Calculated properties

Crystal	Space group	System	Method	Remark	Result
the aqueous cleavage of the Si-O bond of Si(CH3)(OH)2-OSiH3 (a cluster model of a low-k organosilicate) by two HF	-	3 further explicit waters, etchant at 1 mol/L, its parts already together, an alternative to the lowest path found, associative path	LC-ωPBE-D3(BJ)/SMD//B3LYP-D4	this method missed its lab check	Gibbs free energy barrier at 25 °C (largest rise from the reactants or any preceding minimum) 77.5 kJ/mol
aqueous-phase reaction of F⁻ with Si(GeH3)2(OH)-H (SiGe cluster model) that breaks the Si-H bond	-	1 M etchant, 3 more waters treated explicitly, associative channel, distinct from the lowest-lying path found	PBE0-D3(BJ)/SMD//B3LYP-D4	this method missed its lab check	Gibbs free energy barrier at 25 °C (largest rise from the reactants or any preceding minimum) 84.0 kJ/mol
the reaction TiCpCl3* + H* → TiCl3* + CpH* on Al-terminated Al3Ti(110)	-	-	harmonic transition-state theory on r2SCAN+rVV10//rev-vdW-DF2	the same calculation in rev-vdW-DF2 missed its lab check on barriers; may include the slab's own magnetism; the path may rise further; a lower minimum lies just before the saddle; only an estimate, as no saddle converged	log10 k_fwd (s⁻¹ per site, unit coverages) at 200 °C 11.2; log10 k_fwd (s⁻¹ per site, unit coverages) at 300 °C 11.2; log10 k_fwd (s⁻¹ per site, unit coverages) at 400 °C 11.3
HCOOH adsorbed on amorphous InGaZnO4 with 6.9 OH per nm²	-	coverage 0.86 per nm², intact	HSE06-D3//r2SCAN+rVV10	not checked against measurements; one small patch, and a learned potential made the glass; the surface is metastable, as it has a lower form	adsorption energy, defined as E(adsorbate/surface) − E(surface) − E(free adsorbate) -1.08 eV
tantalum carbide (TaC)	Fm-3m	decohesion between adjacent (110) planes, both surfaces Ta–C terminated, initial interplanar distance 1.58 Å at the cleavage plane	r2SCAN	not checked against measurements; r2SCAN probably overstates the clean faces' magnetism	unrelaxed work of separation (both surfaces combined) 7.85 J m-2; theoretical cohesive strength for rigid-block separation 53.4 GPa; opening δ at σ_max 0.56 Å; unrelaxed cleavage energy per broken bond 1.72 eV
amorphous ternary oxide containing gallium and zinc in a mole ratio of 1 to 2	-	Zn atom (bonded to 5 O; 3.62 Å from the defect) at interstitial H (charge -1; as H on metal; nearest metals Zn at 1.7 Å, Zn at 1.7 Å, Zn at 2.8 Å, Ga at 2.8 Å and Zn at 3.1 Å)	r2SCAN	not checked against measurements; a learned potential made the glass; usually not the lowest form at this charge; without the cell's charged background, about 0.2 eV higher per unit of positive charge; with the core hole its sign may differ	Zn 1s XPS binding energy shift (initial-state approximation) referenced to the mean of all Zn sites in the defect-free film -0.45 eV; initial-state Zn 1s core-level binding energy shift relative to the same atom in the defect-free structure 0.07 eV
the gas-phase dissociative electron attachment e⁻ + Hf(NMe2)(OEt) → Hf(OEt) + NMe2⁻	-	-	B2GP-PLYP-D3(BJ)//ωB97X-D3(BJ)	not checked against measurements	reaction threshold energy from thermochemistry at 0 K 3.53 eV
AlN (wurtzite), Gd content 8.33% of cation sites	-	(0001) epitaxial film, biaxial strain of +3%, alloy modelled by one Al44Gd4N48 SQS, spatially uniform P reversal passing through hexagonal BN-like layers	PBEsol	the same calculation in r2SCAN+rVV10 missed its lab check; real films switch at far lower fields	intrinsic coercive field from the maximum slope of the switching path, forward 20.2 MV/cm; intrinsic coercive field for backward switching, from the steepest slope of the energy path 20.0 MV/cm
4H-silicon carbide	-	Ge_C, 4H polytype, hexagonal carbon site, q = +2, 2 unpaired spins, without phonon-carrier scattering, defect density 1e20 cm⁻³	r2SCAN + T-matrix and Boltzmann transport	this method missed its lab check on dopants that give free carriers; the defect's scattering is probably a little low; leaves out scattering by the defect's spin or reorientation; rough, as its electronic state depends on the k-points; the force constants are rough; sensitive to a small gap between the defect's levels	average defect scattering rate of 2 THz phonons from the force-constant difference alone 1.3 ns⁻¹; average defect scattering rate of 3 THz phonons from the force-constant difference alone 7.8 ns⁻¹; average defect scattering rate of 4 THz phonons from the force-constant difference alone 35 ns⁻¹; average defect scattering rate of 6 THz phonons from the force-constant difference alone 190 ns⁻¹; average defect scattering rate of 8 THz phonons from the force-constant difference alone 260 ns⁻¹; average defect scattering rate of 12 THz phonons from the force-constant difference alone 120 ns⁻¹
amorphous In-Zn oxide (In:Zn = 1:1)	-	O atom (bonded to 1 In and 2 Zn; to 1 In and 3 Zn without the defect; 2.86 Å from the defect) at interstitial H (charge -1; as a hydroxyl; nearest metals In at 2.6 Å, In at 2.6 Å, Zn at 2.7 Å, In at 2.7 Å and Zn at 2.7 Å)	r2SCAN	not checked against measurements; a learned potential made the glass; the structure isn't a minimum in HSE06; it may ionize in a larger cell; metals trap two of the electrons, and in HSE06 such forms are almost never as stable as charge +1; includes a lasting rearrangement of the glass; without the cell's charged background, about 0.2 eV higher per unit of positive charge; with the core hole its sign may differ	O 1s XPS binding energy shift (initial-state approximation) referenced to the mean of all O sites in the defect-free film -0.29 eV; initial-state O 1s core-level binding energy shift relative to the same atom in the defect-free structure -0.40 eV
first intermediate in the aqueous cleavage of the Si-N bond of SiF-NH at a corner of the cage Si4(NH)6, whose other corners bear H (a cluster model of silicon nitride) by HF	-	3 further explicit waters, etchant at 1 mol/L, associative path; at this point: adduct	B3LYP-D4/C-PCM	-	d(Si–N) for the bond to the leaving group 1.748 Å
gas-phase reaction CH3C(O)OH + cyclo[NHSiH2NHSiH2] → CH3C(O)OSiH2NHSiH2NH2	-	second reactant: a molecular model of a silazane ring of two Si; surface modeled: silicon nitride	ωB97X-D3(BJ)	-	distance between the H and O atoms of the reacting bond in the first reactant 0.97 Å; Mayer bond index for the H-O bond that reacts in the first reactant 0.95
one Bi atom on free-standing pristine monolayer 1T-PtS2	-	-	RPBE on r2SCAN+rVV10 geometries	the same calculation in r2SCAN+rVV10 missed its lab check; may not be converged	binding energy at the global-minimum site with respect to the free atom, positive if bound 0.08 eV; energy at the penetration transition state, referenced to the free atom 2.32 eV
Si-terminated NbSi2(10-12) slab with Sb substituted at one Si site 4.1 Å below the surface	-	-	BEEF-vdW on rescaled rev-vdW-DF2 geometries	the same calculation in rev-vdW-DF2 missed its lab check on pure metals	E_form(Sb_Si) with respect to SbH3(g) − 3/2 H2(g) and solid Si 0.13 eV
zinc oxide (ZnO)	-	Li_Zn–Ga_Zn complex, in the q = 0 charge state	r2SCAN	such values missed their lab check, which had only other elements	initial-state Zn 2p BE shift vs. the perfect crystal (avg. of 2 atoms, 2.8 Å from defect center) 0.04 eV; initial-state Zn 2p BE shift vs. pristine bulk (one atom, 3.9 Å from defect center) -0.17 eV; initial-state Zn 2p BE shift vs. the perfect crystal (avg. of 2 atoms, 4.2 Å from defect center) -0.20 eV; initial-state Zn 2p BE shift vs. pristine bulk (one atom, 4.3 Å from defect center) 0.22 eV; initial-state Zn 2p BE shift vs. the perfect crystal (avg. of 2 atoms, 4.5 Å from defect center) -0.20 eV; initial-state Zn 2p BE shift vs. pristine bulk (one atom, 4.7 Å from defect center) 0.22 eV
atomic N adsorbate on dimer-reconstructed Si(100)-(2×1) carrying one Cl per dimer atom	-	0.85/nm² coverage	rev-vdW-DF2//r2SCAN+rVV10	not checked against measurements; the gap nearly closes, so it's sensitive to the cell and method; a bond of the surface opens	adsorption energy, defined as E(adsorbate/surface) − E(surface) − E(free adsorbate) -5.02 eV; adsorption energy using one-half the total energy of free N2 as the zero 0.14 eV